| Formula | Case | Theory | Result |
|---|---|---|---|
| gaseous B(CF3)⁺ | doublet, cation of: (trifluoromethyl)boron | ωB97X-D3(BJ) | zero-point energy 0.397 eV; lowest harmonic wavenumber 228 cm-1; highest harmonic wavenumber 1302 cm-1 |
| gaseous Zn(allyl) | name: (allyl)zinc | ωB97X-D3(BJ) | zero-point energy 1.875 eV |